First-principles data

[r²SCAN] Sb2SeTe2, free-standing 2D crystal (remark: doubtful): electron affinity = 4.59 eV
[HSE06] CaCdCl4, free-standing 2D crystal, +3% in-plane uniaxial strain perpendicular to the shortest lattice vector, other dimensions fixed: electron affinity = 3.56 eV
[PBEsol] SnSSe, sheet (remark: doubtful): electron affinity = 5.09 eV
[HSEsol] hafnium diselenide, free-standing 2D crystal, same cell size and shape as TiSe2 (remark: doubtful: this k-mesh is coarse for a metal): electron affinity = 5.06 eV
[PBE] Sc2Te3, sheet, -1% uniaxial strain along a shortest lattice vector: electron affinity = 4.73 eV
[PBE] Sn3GeSSe2Te, sheet, on the lattice of Pb3GeSSe2Te (remark: doubtful): electron affinity = 3.61 eV
[PBE] Sb2STe2, free-standing 2D crystal (remark: doubtful): electron affinity = 4.96 eV
[r²SCAN] In2SeS, free-standing 2D crystal (remark: doubtful): electron affinity = 4.23 eV
[PBE+D3(BJ)] Cd2SbI, sheet (remark: doubtful): electron affinity = 3.94 eV
[PBE] PbBi2Te4, sheet: electron affinity = 4.30 eV
[WC] tin disulfide, free-standing 2D crystal: electron affinity = 5.24 eV
[MS2] WSeTe, free-standing 2D crystal (remark: doubtful): electron affinity = 3.24 eV
[HSEsol] Hf3SnS8, sheet: electron affinity = 6.36 eV
[PBE+SOC] Hf2S3Se, free-standing 2D crystal: electron affinity = 5.11 eV
[HSE06] Ge4S3Se, free-standing 2D crystal: electron affinity = 3.14 eV
[PBE0@PBE] GeSb2SeTe3, sheet, +1% uniaxial strain along a shortest lattice vector (remark: doubtful): electron affinity = 4.82 eV
[HSEsol] GeSnS2Se2, free-standing 2D crystal, -2.4% uniaxial strain along the shortest lattice vector: electron affinity = 5.46 eV
[PBE] bismuth telluride, free-standing 2D crystal, both in-plane lattice constants changed by -0.5%: electron affinity = 4.43 eV
[r²SCAN] CrGaS2I2, free-standing 2D crystal (remark: doubtful): electron affinity = 5.08 eV
[HSEsol] Sn3V2O8, free-standing 2D crystal: electron affinity = 3.19 eV
[PBEsol] Hf2ZrS4Se2, free-standing 2D crystal: electron affinity = 5.16 eV
[LAK] PbPS3, sheet, +2% biaxial strain in its plane: electron affinity = 4.11 eV
[PBEsol+D3] Al4TeSe2S, free-standing 2D crystal, +2% in-plane uniaxial strain perpendicular to the shortest lattice vector (remark: doubtful): electron affinity = 3.91 eV
[HSE06+D3(BJ)] PbSnI6, sheet, +1.2% biaxial strain in its plane: electron affinity = 5.08 eV